Simulation summary

Q: What does HSE06 give for the germanium–fluorine complex (Ge_{Ga}–F_{i}) in wurtzite GaN (space group P63mc) (charge +1, spin 1/2, about C1 symmetry, nucleus: Ga with 4 N at 1.95 to 1.97 Å, 2.65 Å from the atom with the most spin) (remark: this charge is never the stable one)?
A: The nuclear quadrupole coupling constant (NQCC) of gallium-69 is -3.06 MHz, the quadrupolar asymmetry parameter η_Q is 0.84, the Voronoi atomic spin population ρ is -0.001 electrons, the s-projected spin magnetization within the atom's PAW sphere is -0.002 electrons, the site-projected net spin of p character (PAW sphere) is -0.005 electrons and the integrated d spin density inside the atomic PAW sphere is 0.003 electrons.